Computed values

Y3Pd2 [P4/mbm], (100)-oriented surface, 3.8 Å film by r²SCAN+D3(BJ) -> density of states within about 0.2 eV of the Fermi level 1.049 states/eV per atom
KCl2 [C2/m], (010)-oriented surface, 6.5 Å film by LDA (remark: doubtful: it includes the strain energy of another functional's geometry) -> surface energy 0.33 J/m²
Sr2Au3Ga6 [P-62m], (10-10)-oriented surface, 13.6 Å film by r²SCAN -> mean distance to the nearest neighbour 2.671 Å, distance between the film's outermost nuclei 11.38 Å, shortest distance between two atoms 2.495 Å
zinc silicate-V [Imma], bismuth atom occupying a silicon lattice site (BiSi), 1 in 4 by SevenNet-l3i5+D3(BJ) (machine-learned potential) -> substitution energy 5.98 eV